First-principles data

## monoclinic Zn7CdSeTe7 (space group Pm, monoclinic), Zn_i⁰, 32-atom cell, from the pure elements
r2SCAN results
formation energy E_f: 2.13 eV

## H2NiC2N4 (space group Pnnm), Bi substituting for Ni, 1 in 4
HSE06 results
computed E_LUMO − E_HOMO: 1.085 eV
total magnetic moment per cell: 5 μ_B
maximum local spin moment: 1.704 μ_B

## triclinic In3Hg2Li3Se3S5 (space group P1, triclinic)
SevenNet-0 (machine-learned potential) results
aggregate shear-wave velocity V_S: 1.698 km/s
elastic-constant Debye temperature T_D: 192.2 K

## AgNi2VS4 (space group P-42m), Cd substituting for V, 1 in 4
r2SCAN results
average DOS within approximately ±0.4 eV of the Fermi level: 0.472 states/eV per atom
spin polarisation near the Fermi level: -61.58 %
total magnetic moment per cell: 11 μ_B
maximum local spin moment: 1.122 μ_B

## hexagonal Mo2AsP (space group P-6m2, hexagonal), Mo_As⁰, 36-atom cell
r2SCAN results
average DOS within approximately ±0.4 eV of the Fermi level: 0.433 states/eV per atom

## FrKCl2 (space group R-3m), neutral Cl vacancy, 28-atom cell, from the pure elements
LDA results
remark: doubtful: it includes the strain energy of another functional's geometry
formation energy E_f: 4.40 eV

## orthorhombic Zr3HfBe8 (space group Fmmm, orthorhombic)
HSE06 results
average DOS within approximately ±0.4 eV of the Fermi level: 0.473 states/eV per atom
enthalpy of mixing ΔH_mix from the P6/mmm end members Be2Hf and Be2Zr: 0.396 meV/atom

## rock-salt InSe (space group Fm-3m)
TASK results
average DOS within approximately ±0.4 eV of the Fermi level: 0.407 states/eV per atom

## pyrite-type PbO2, (110) facet, 3.8 Å film
r2SCAN results
E_vac − E_CBM: 6.37 eV

## tetragonal Ga4NPAs2 (space group I-42m, tetragonal), (100) facet, 5.3 Å film
HSE06 results
E_vac − E_CBM: 4.25 eV

## trigonal SnTi2ZrS8 (space group P3m1, trigonal), Cl_S (site 2 of 8), 1 in 24
rVV10 results
substitution energy E_sub: -0.47 eV

## monoclinic CuNiS4 (space group C2/c, monoclinic), 2D sheet, 1 layer
r²SCAN+rVV10 results
E_vac − E_F: 5.13 eV